First-principles data

With PBEsol, we obtain for tetragonal Ca₇Ni₄Sn₁₃ (P4/m) (r2SCAN-optimized geometry) a specific Sharvin conductance, (001) plane of 0.371 ×10¹⁵ S/m², a specific Sharvin conductance, (100) plane of 0.224 ×10¹⁵ S/m², a specific Sharvin conductance, (110) plane of 0.222 ×10¹⁵ S/m², a specific Sharvin conductance, (101) plane of 0.360 ×10¹⁵ S/m² and a specific Sharvin conductance, (111) plane of 0.350 ×10¹⁵ S/m².
Calculations on ε-cobalt monosilicide (r2SCAN-optimized geometry) with HSE06 (remark: its Fermi surface is small, so slight doping could change this greatly) yield a specific Sharvin conductance, (001) plane of 0.0233 ×10¹⁵ S/m², a specific Sharvin conductance, (110) plane of 0.0232 ×10¹⁵ S/m² and a specific Sharvin conductance, (111) plane of 0.0234 ×10¹⁵ S/m².
Calculations on HfCo2Si2 (I4/mmm) with HSE06 (remark: not checked against measurements; this method has a lower state, which isn't used) yield a specific Sharvin conductance, (001) plane of 0.710 ×10¹⁵ S/m², a specific Sharvin conductance, (100) plane of 0.466 ×10¹⁵ S/m², a specific Sharvin conductance, (110) plane of 0.439 ×10¹⁵ S/m², a specific Sharvin conductance, (101) plane of 0.498 ×10¹⁵ S/m², a specific Sharvin conductance, (111) plane of 0.473 ×10¹⁵ S/m² and a mean ballistic G/A, averaged over all planes of 0.549 ×10¹⁵ S/m².
Calculations on Ca3Ni4Ga4 (I-43m) (r2SCAN structure) with PBEsol yield a specific Sharvin conductance, (001) plane of 0.310 ×10¹⁵ S/m², a specific Sharvin conductance, (110) plane of 0.332 ×10¹⁵ S/m² and a specific Sharvin conductance, (111) plane of 0.347 ×10¹⁵ S/m².
With HSE06, we obtain for orthorhombic BaPb (Cmcm) (r2SCAN cell and atomic positions, with b > a > c) a specific Sharvin conductance, (001) plane of 0.155 ×10¹⁵ S/m², a specific Sharvin conductance, (100) plane of 0.122 ×10¹⁵ S/m², a specific Sharvin conductance, (010) plane of 0.0594 ×10¹⁵ S/m², a specific Sharvin conductance, (110) plane of 0.117 ×10¹⁵ S/m², a specific Sharvin conductance, (101) plane of 0.148 ×10¹⁵ S/m² and a specific Sharvin conductance, (011) plane of 0.146 ×10¹⁵ S/m².
With r²SCAN+SOC, we obtain for tetragonal CaCo₂Si₂ (I4/mmm) (remark: not checked against measurements) a specific Sharvin conductance, (001) plane of 0.540 ×10¹⁵ S/m², a specific Sharvin conductance, (100) plane of 0.424 ×10¹⁵ S/m², a specific Sharvin conductance, (110) plane of 0.415 ×10¹⁵ S/m², a specific Sharvin conductance, (101) plane of 0.448 ×10¹⁵ S/m², a specific Sharvin conductance, (111) plane of 0.423 ×10¹⁵ S/m² and a mean ballistic G/A, averaged over all planes of 0.460 ×10¹⁵ S/m².
Calculations on orthorhombic Lu₃Ge₄ (Cmcm) (r2SCAN-relaxed structure, a < b < c) with LAK yield a specific Sharvin conductance, (001) plane of 0.296 ×10¹⁵ S/m², a specific Sharvin conductance, (100) plane of 0.322 ×10¹⁵ S/m², a specific Sharvin conductance, (010) plane of 0.250 ×10¹⁵ S/m², a specific Sharvin conductance, (110) plane of 0.313 ×10¹⁵ S/m², a specific Sharvin conductance, (101) plane of 0.320 ×10¹⁵ S/m² and a specific Sharvin conductance, (011) plane of 0.254 ×10¹⁵ S/m².
Calculations on hexagonal Mg₃Pd (P6₃/mmc) (r2SCAN-optimized geometry) with HSE06 yield a specific Sharvin conductance, (0001) plane of 0.810 ×10¹⁵ S/m², a specific Sharvin conductance, (101̄0) plane of 0.757 ×10¹⁵ S/m², a specific Sharvin conductance, (112̄0) plane of 0.735 ×10¹⁵ S/m² and a specific Sharvin conductance, (101̄1) plane of 0.793 ×10¹⁵ S/m².
With PBEsol, we obtain for Cr3Si-type triniobium aluminide (remark: not checked against measurements; the lattice has imaginary phonons at 295 K in one or more functionals) a specific Sharvin conductance, (001) plane of 0.945 ×10¹⁵ S/m², a specific Sharvin conductance, (110) plane of 0.992 ×10¹⁵ S/m², a specific Sharvin conductance, (111) plane of 0.999 ×10¹⁵ S/m² and a mean ballistic G/A, averaged over all planes of 0.984 ×10¹⁵ S/m².
With HSE06, we obtain for orthorhombic ScAlGe (Cmcm) (DFT-r2SCAN optimised structure, a0 < c0 < b0) a specific Sharvin conductance, (111) plane of 0.422 ×10¹⁵ S/m².
With PBEsol, we obtain for orthorhombic LiSr₂Ge₃ (Pnnm) (r2SCAN cell and atomic positions, with b > a > c) a specific Sharvin conductance, (001) plane of 0.271 ×10¹⁵ S/m², a specific Sharvin conductance, (100) plane of 0.110 ×10¹⁵ S/m², a specific Sharvin conductance, (010) plane of 0.0327 ×10¹⁵ S/m², a specific Sharvin conductance, (110) plane of 0.0827 ×10¹⁵ S/m², a specific Sharvin conductance, (101) plane of 0.255 ×10¹⁵ S/m² and a specific Sharvin conductance, (011) plane of 0.253 ×10¹⁵ S/m².
Calculations on tetragonal TaNi₃ with RPBE (remark: not checked against measurements) yield a specific Sharvin conductance, (001) plane of 0.489 ×10¹⁵ S/m², a specific Sharvin conductance, (100) plane of 0.539 ×10¹⁵ S/m², a specific Sharvin conductance, (110) plane of 0.587 ×10¹⁵ S/m², a specific Sharvin conductance, (101) plane of 0.529 ×10¹⁵ S/m², a specific Sharvin conductance, (111) plane of 0.575 ×10¹⁵ S/m² and a mean ballistic G/A, averaged over all planes of 0.541 ×10¹⁵ S/m².
Calculations on CrB-type HfAl with RPBE (remark: not checked against measurements) yield a specific Sharvin conductance, (111) plane of 0.717 ×10¹⁵ S/m² and a mean ballistic G/A, averaged over all planes of 0.586 ×10¹⁵ S/m².
With RPBE, we obtain for monoclinic AuAl (P2₁/m) (remark: not checked against measurements) a specific Sharvin conductance, (111) plane of 0.543 ×10¹⁵ S/m² and a mean ballistic G/A, averaged over all planes of 0.556 ×10¹⁵ S/m².
Calculations on La6Pd13Zn4 (Im-3m) (r2SCAN structure) with r²SCAN+SOC yield a specific Sharvin conductance, (001) plane of 0.261 ×10¹⁵ S/m², a specific Sharvin conductance, (110) plane of 0.265 ×10¹⁵ S/m² and a specific Sharvin conductance, (111) plane of 0.269 ×10¹⁵ S/m².
With LAK, we obtain for tetragonal Hf₂Zn (I4/mmm) (r2SCAN-optimized geometry) a specific Sharvin conductance, (001) plane of 0.373 ×10¹⁵ S/m², a specific Sharvin conductance, (100) plane of 0.637 ×10¹⁵ S/m², a specific Sharvin conductance, (110) plane of 0.645 ×10¹⁵ S/m², a specific Sharvin conductance, (101) plane of 0.625 ×10¹⁵ S/m² and a specific Sharvin conductance, (111) plane of 0.640 ×10¹⁵ S/m².